Calculated properties

At the PBE0 level, tetragonal Sn7Ti8CuF48 (space group I4/mmm) (remark: the magnetic order is undecided) shows a net magnetic moment μ of 0.02 Bohr magnetons per atom.